First-principles data

At the DFT-r2SCAN level, BaSr3Al8 (Pmm2) shows a magnetization M of 0.00 μB per atom.